Crystal  Symmetry  System  Functional  Remark  Result
gaseous Si(CH3)2(N(CH3)2)(NH2)  -  -  ωB97X-D3(BJ)  -  dipole moment 0.47 D
c-In2O3  -  defect pair of Ga on the In site and an In-site vacancy, 6-fold O-coordinated In site (mean distance 2.19 Å) and 6-fold O-coordinated In site (mean distance 2.19 Å), total magnetic moment 1 μB for q = -2 and 0 μB for q = -3, metastable configuration for q = -3  DD-r2SCAN  one charge is never the lowest (negative U); the host also self-traps holes; such values missed their lab check  emission width at 0 K (hole capture at charge -3) 0.47 eV
amorphous In-Ga-Zn oxide (In:Ga:Zn = 5:1:3)  -  O atom (neighbours In at 2.14 Å (which has 6 O), In at 2.17 Å (5 O), In at 2.20 Å (6 O), Zn at 2.38 Å (5 O); 2.68 Å from the defect) at interstitial H (charge -1; as H on metal; nearest metals Zn at 1.7 Å, In at 1.9 Å, Zn at 2.6 Å, In at 3.2 Å and In at 3.3 Å)  r2SCAN ΔSCF  not checked against measurements; a learned potential made the glass; usually not the lowest form at this charge; includes a lasting rearrangement of the glass; without the cell's charged background, about 0.2 eV higher per unit of positive charge  core-level O 1s binding-energy shift (relative to its element's mean in the defect-free film) -0.77 eV
elementary step MoBr4* → MoBr3* + Br* on C2H5-covered Mo(110) with 3.6 preadsorbed C2H5 per nm²  -  slab area 1.12 × 10⁻¹⁴ cm² per cell  harmonic transition-state theory on r2SCAN+rVV10//rev-vdW-DF2  the same calculation in rev-vdW-DF2 missed its lab check on clean surfaces' barriers; the saddle has no imaginary mode on a rigid slab; an earlier saddle may be higher; may be too fast, as any rise to the separated fragments isn't counted; further bonds break past the saddle  log10 of the reaction probability per collision from the gas (300 °C, if the layer doesn't block it) 0.0
amorphous phase of In-Ga-Zn-O with 2:1:3 cation stoichiometry  -  O atom (bonded to 1 In, 1 Ga and 1 Zn; to 2 In and 2 Zn without the defect; 2.69 Å from the defect) at an O vacancy (charge +2; the missing O was bonded to 1 Ga and 2 Zn; nearest metals Zn at 2.0 Å, Ga at 2.4 Å, Zn at 2.7 Å, Zn at 2.8 Å and Ga at 3.3 Å)  HSE06 on r2SCAN geometries  such values missed their lab check; a learned potential made the glass; includes a lasting rearrangement of the glass  quadrupole coupling C_Q of ¹⁷O 4.50 MHz
Nb2N  P-31m  Sn diffusing interstitially  r2SCAN  -  Bader charge of Sn (in the lowest state) -0.91 e; magnetic moment of Sn (in the lowest state) 0 μB; relaxation volume (in the lowest state) 28.7 Å³; shortest Sn-Nb distance (in the lowest state) 2.52 Å; shortest Sn-N distance (in the lowest state) 3.04 Å
zinc-blende ZnSe  F-43m  interstitial Se, net spin 1 μB at charge +1 and 0 μB at charge 0  HSE06  such barriers missed their lab check, and real ones can be far lower  classical capture barrier from the configuration-coordinate curves (electron capture at charge +1) 1.71 eV; Marcus capture barrier (electron capture at charge +1) 2.16 eV; Marcus capture barrier (hole capture at charge 0) 0.00 eV
freestanding (001)-oriented film of SnO2 in the α-PbO2 structure (Pbcn, 6 cation layers thick)  -  4.7 × 5.7 × 5.2 Å cell setting, 2×1 lateral supercell, uptake of 3 HF per 54 Å² of each surface  LDA on r2SCAN+rVV10 geometries  not checked against measurements  surface energy (mean of both faces, relative to the crystal and free HF at 0 K) -0.3 J/m²; energy relative to the bulk rutile (P42/mnm) phase and free HF at 0 K -34.8 meV per cation; energy of the crystal that it was cut from relative to the bulk rutile (P42/mnm) phase 36.8 meV per cation; energy change from the bare film (per HF taken up, negative if favorable) -2.278 eV
clean Si(001)-2×1  -  gain peak (mostly the O-H stretch of OH bonded to Ge) in the infrared difference spectrum (after less before, reacting groups only, field normal to the surface, 20 cm-1 line width) of the step H2O(g) → OH* + H* (at neighbouring atoms of two dimers in one row (bare Ge and bare Ge)), 2.4 nm² cell  r2SCAN+rVV10  the product may have lower forms  harmonic wavenumber 3776 cm-1
second transition state in the aqueous cleavage of the Zn-O bond of Zn(OH)(H2O)2-OGa(OH)2(H2O) (a cluster model of an oxide of In, Ga, Zn or Sn, such as IGZO or ITO) by HF2⁻  -  3 further explicit waters, etchant at 1 mol/L, a path on which the metal first binds the new group; at this point: Zn-F forms  B3LYP-D4/C-PCM  -  angle between the forming bond and the bond to the leaving group 69 degrees
amorphous phase of In-Ga-Zn-O with 3:1:1 cation stoichiometry  -  O atom (bonded to 3 In and 1 Ga; 2.94 Å from the defect) at interstitial H (charge -1; as H on metal; nearest metals Zn at 1.6 Å, In at 1.9 Å, In at 3.0 Å, In at 3.4 Å and In at 3.5 Å)  r2SCAN  not checked against measurements; a learned potential made the glass; usually not the lowest form at this charge; without the cell's charged background, about 0.2 eV higher per unit of positive charge; with the core hole its sign may differ  initial-state O 1s binding-energy shift (relative to its element's mean in the defect-free film) 0.35 eV; initial-state O 1s binding-energy shift (relative to the same atom without the defect) 0.10 eV
α-cristobalite SiO2(101) with 4.9 single silanols per nm²  -  reaction Si-O-H* + Ti(OMe)4 → Si-O-Ti(OMe)3* + MeOH (next cycle's ligand exchange; following O-H* + SiCl4 → O-SiCl3* + HCl and then O-SiCl3* + H2O → O-SiCl2(OH)* + HCl and then O-SiCl2(OH)* + H2O → O-SiCl(OH)2* + HCl and then O-SiCl(OH)2* + H2O → O-Si(OH)3* + HCl; the grafted Si is bonded to one O of the surface), 1.63 nm² cell  r2SCAN+rVV10  not checked against measurements  adsorption energy before reaction (negative if bound) -1.27 eV; reaction energy (from the separated reactants to the separated products) -0.60 eV; reaction energy (from the separated reactants to the separated products, at the best site found) -0.87 eV; reaction energy (from the separated reactants to the adsorbed products, before desorption) -1.40 eV; desorption energy of the gaseous product 0.80 eV
gas-phase ion-pair formation e⁻ + Sn(NMe2) → Sn⁻ + NMe2⁺ (rearranged) + e⁻  -  -  CCSD(T)//ωB97X-D3(BJ)  not checked against measurements  thermochemical threshold energy at 0 K 7.08 eV
extra Tl atom in amorphous fluorosilicate glass (SiOF) with 7% F  -  charge state q = +1, lowest-energy site per supercell, averaged over supercells  r2SCAN  this method missed its lab check; the glass is a bond-switching model  distance from Tl to its nearest atom 2.81 Å
bare (110)-oriented NiAl surface  -  ordered monolayer of the carboxylic acid C7HF5O2 (R-COOH → RCOO* + ½ H2, R = pentafluorophenyl), coverage 3.46 molecules nm⁻², 2 per surface cell  rev-vdW-DF2  not checked against measurements  reaction energy per molecule (from the uncoated surface and the gas, negative if favourable) -1.92 eV; reaction energy per area (from the uncoated surface and the gas, negative if favourable) -6.7 eV/nm²; work function of the uncoated surface 4.91 eV
aqueous oxidation of the Si-H bond of SiH2(CH3)-H (a cluster model of hydrogen-rich SiC or SiCO) by peracetic acid  -  3 extra explicit H2O, [etchant] = 1 M, multistep oxidation pathway  ωB97M-V/C-PCM//B3LYP-D4  this method missed its lab check  Gibbs energy of the reactant complex relative to the separated reactants (25 °C) 29.8 kJ/mol; Gibbs energy of the first transition state relative to the separated reactants (Si-O forms, 25 °C) 146.5 kJ/mol; Gibbs energy of the intermediate relative to the separated reactants (adduct, 25 °C) 131.6 kJ/mol; Gibbs energy of the second transition state relative to the separated reactants (H-O forms, Si-H breaks, O-O breaks and H transfer, 25 °C) 155.4 kJ/mol; Gibbs energy of the product complex relative to the separated reactants (25 °C) -403.8 kJ/mol
Ge-Ge bond scission of the Ge model cluster Ge(OH)3-GeH3 by H3O⁺-mediated acid hydrolysis in water  -  3 additional explicit H₂O, etchant at 1 mol L⁻¹, alternative pathway (direct, no adduct) rather than the lowest found  LC-ωPBE-D3(BJ)/SMD//B3LYP-D4  this method missed its lab check; probably too high, as the hydronium must stay beside the bond; ωB97M-V's barriers for Ge and SiGe are far above those from measured etch rates  Gibbs energy barrier at 25 °C (largest rise from the reactants or any minimum reached first) 222.4 kJ/mol
B atom inserted into amorphous Ru50Ti50  -  relaxed from the largest voids, site-averaged  r2SCAN  not checked against measurements; a learned potential made the glass; an estimate, as the glass settled further at some sites  solution energy (against bulk B) -0.72 eV; solution energy at the easiest hop's saddle (against bulk B) 0.07 eV
zincite (ZnO)  -  Ca on the Zn site, zero net charge  PBEsol (partly with r2SCAN force constants) + T-matrix  not checked against measurements  lowest resonant phonon-scattering frequency (sharp or broad, from the scattering phase shifts) 2.5 THz
w-AlN  -  defect pair of Hf on the Al site and Zr on the Al site, charge -1, spin 1/2, about Cs symmetry, nucleus: Zr with 5 N at 2.11 to 2.67 Å, part of the defect and with the most spin  r2SCAN on HSE06 geometries  -  net spin on the atom (in its Voronoi cell) 0.299 electrons
InAlP2 (P-4m2) containing 1.4×10²¹ Be atoms/cm³ in place of 12.5% of the Al atoms  -  ordered-alloy model without spin-orbit coupling, periodic arrangement of neutral dopant atoms, undoped bulk r2SCAN cell dimensions  LAK on r2SCAN geometries  not checked against measurements  Fermi level below the valence band edge (undoped host with as many holes in jellium) 0.279 eV
(0001) surface of β-Si3N4 bearing 6.0 NH2 and 6.0 NH per square nanometer  -  band of the bend of NH bonded to two Si (mixed with the torsion of NH2 bonded to Si; the lower in wavenumber of 2 such; one mode per cell) at the reacting site after the step N-H* + HfCl4 → N-HfCl3* + HCl, computational cell 1.5 nm² in area  r2SCAN+rVV10  not checked against measurements; the product may have lower forms  infrared intensity (per cell, field normal to the surface) 0.4 km/mol
Ga on Si's site near the interface of SiO2 on the polar faces of GaN  -  3.5 Å into the amorphous SiO2 from interface 1, the Ga face, (0001), of GaN against SiO2, at a site bonded to 4 O, Fermi level at the VBM of GaN, against α-Ga and Si  HSE06  one site in one model; a hybrid's energy for a metal is a doubtful reference; not checked against measurements  formation energy (charge 0) 5.96 eV; formation energy (charge -1) 6.49 eV
O vacancy near the interface of orthorhombic Hf0.5Zr0.5O2(100) on amorphous Al2O3  -  interface 1, 3.3 Å deep in orthorhombic Hf0.5Zr0.5O2, 1 bonds to Hf and 2 to Zr  r2SCAN  one site in one model; the same calculation in HSE06 missed its lab check  effective correlation energy U (charge +1) 0.52 eV; effective correlation energy U (charge 0) 0.90 eV; effective correlation energy U (charge -1) -0.01 eV
amorphous Al2O3 on amorphous In3GaZn2O8  -  Al atom (bonded to 4 O at 1.72 to 1.85 Å; 2.2 Å from the defect's centre; 2.2 Å into the amorphous Al2O3 from the interface) at an O vacancy (charge +2; 2.1 Å into the amorphous Al2O3 from the interface) in a stack  HSE06 ΔSCF  atoms' shifts narrowly missed their lab check; one small model of the interface; includes a wider rearrangement of the stack; atoms move off their sites; the frozen core made Al's shifts 12% off in test molecules  core-level Al 2p binding-energy shift (relative to the same atom without the defect) 1.53 eV
AlAs  F-43m  under a constant hydrostatic tension of 2 GPa, in tension along [111], other stresses relaxed, stress and strain counted from the hydrostatic state  r2SCAN  -  distance between the Al-As neighbours that the load stretches most (at 12.5% tensile strain) 2.757 Å; distance between the Al-As neighbours that the load stretches most (at 15% tensile strain) 2.845 Å; distance between the Al-As neighbours that the load stretches most (at 17.5% tensile strain) 2.946 Å
the reaction Hf(HN(CH3)2)(N(CH3)2)2CpN* → Hf(N(CH3)2)2CpN* + HN(CH3)2* on Hf/N-terminated HfN(100)  -  -  RPBE//rev-vdW-DF2  this method puts whole depositions too far uphill  reaction energy (each species adsorbed separately) -0.46 eV
TiC  Fm-3m  Y migration by the vacancy mechanism, on Ti's site, paired with a vacancy of Ti, rich limits set by the pure elements or spontaneous vacancies, ignoring other compounds  optB86b-vdW on r2SCAN geometries  the same calculation in r2SCAN missed its lab check; an upper bound; a lower path may be missing; diffusion in real samples may be far faster  activation energy of diffusion with equilibrium vacancies (Ti-rich) 9.55 eV; activation energy of diffusion with equilibrium vacancies (C-rich) 8.69 eV
amorphous InGaO_x (In/Ga = 1/1)  -  O atom (bonded to 2 In and 1 Ga; 3.18 Å from the defect) at an O vacancy (charge 0; the missing O was bonded to 2 In and 2 Ga; nearest metals In at 2.0 Å, Ga at 2.0 Å, Ga at 2.4 Å, In at 2.9 Å and In at 3.4 Å)  r2SCAN  not checked against measurements; a learned potential made the glass; with the core hole its sign may differ  initial-state O 1s binding-energy shift (relative to its element's mean in the defect-free film) -0.23 eV; initial-state O 1s binding-energy shift (relative to the same atom without the defect) -0.03 eV
amorphous phase of In-Ga-Zn-O with 1:1:2 cation stoichiometry  -  O atom (of those within 4 Å) whose 1s level changes most at an O vacancy holding two H (charge 0)  LAK ΔSCF on r2SCAN geometries  not checked against measurements; a learned potential made the glass; some sites include a lasting rearrangement of the glass  core-level O 1s binding-energy shift (relative to its element's mean in the defect-free film, mean over 8 sites) -0.11 eV; core-level O 1s binding-energy shift (relative to its element's mean in the defect-free film, lowest of 8 sites) -0.82 eV; core-level O 1s binding-energy shift (relative to its element's mean in the defect-free film, highest of 8 sites) 0.34 eV; scatter (1σ) of the core-level O 1s binding-energy shift (over 8 sites) 0.46 eV
an extra In atom in amorphous SiOₓ with x = 1.75  -  mean over cells' lowest sites  r2SCAN+rVV10 on r2SCAN geometries  not checked against measurements; the glass is a bond-switching model  transition level above valence band (+1/0) 3.17 eV
thermal ALD of MoSi2 on Mo/Si-terminated tetragonal MoSi2(110) from Mo(N(CH3)2)4, then SiH3N(CH3)2  -  doses: 10 Pa for 2 s then 100 Pa for 10 s, with 5 s purges  a mean-field microkinetic model on optB88-vdW//rev-vdW-DF2 (worse than guessing on published processes)  this model missed its lab check; growth from the precursor alone may be false; the model has no sink for the precursor's carbon, so any that stays limits growth; saturation is unsure, as dense layers rebuild the surface; no growth of MoSi2, with solid C favoured; that may be false, as this functional puts deposition too far uphill; the precursor alone deposits more if its residues can form a compound; not yet steady  net Mo growth per cycle (400 °C) 0.00 atoms/nm²; net Si growth per cycle (400 °C) 0.0062 atoms/nm²